Simulation summary

LDA run on AlGaSb2 (P-4m2) finished: electron effective mass m* = 0.11 m0